DFT results

CdZnTe2 in P-4m2, (112) surface / r²SCAN+rVV10 / E_surf: 0.39 J/m²
orthorhombic SrSbF₅ in #57, (101) facet / r²SCAN+rVV10 / E_surf: 0.50 J/m²
Sc5S2 in C2/c, (310) surface / r²SCAN+rVV10 / E_surf: 1.32 J/m²
tetragonal thallium zinc tin selenide (Tl₂ZnSnSe₄) in #121, (110) facet / DFT-r2SCAN / E_surf: 0.15 J/m²
trigonal SbTe₂ in #164, (11-20) facet / r²SCAN+D4 (remark: perhaps lowered by a distortion) / E_surf: 0.24 J/m²
orthorhombic ordered Mg₀.₅Cd₀.₂₅Zn₀.₂₅Se in #31, (110) facet / DFT-r2SCAN / E_surf: 0.42 J/m²
Ti2Se in Pnnm, (110) surface / r²SCAN+rVV10 / E_surf: 1.71 J/m²
triclinic Ag₈Zn₃Sc₄ZrF₂₈ in #1, (11-1) facet / DFT-r2SCAN (remark: perhaps lowered by a distortion) / E_surf: 0.44 J/m²